r²SCAN run on Mg₁₄CdZnO₁₆ in P4/mmm, #123 finished: formation energy = -2.75 eV per atom
r2SCAN+rVV10 run on La₃CuGeSe₇ (101̄2) in P6₃, #173 (remark: may be polar) finished: surface energy = 0.76 J/m²
r2SCAN+rVV10 run on SrTiSi2O7 in Cmcm finished: volume = 12.3 Å³ per atom
r2SCAN+rVV10 run on AgZn₂InTe₄ in I4̄, #82, neutral silver vacancy (V_Ag) finished: change of the net moment by a vacancy = 0.00 μB
r²SCAN run on Ti₃PtN in Cmcm, #63 finished: shear modulus = 96 GPa, Young's modulus = 250 GPa
r²SCAN run on Ag₃CuS₂ in I4₁/a, #88 (remark: no self-trapped carrier was found) finished: hole self-trapping energy = 0.00 eV
r2SCAN+rVV10 run on ScAg₂ in I4/mmm, #139 finished: bulk modulus = 104 GPa
r²SCAN run on Ni₂Bi₃ in C2/m, #12 finished: shear modulus = 20 GPa, Young's modulus = 55 GPa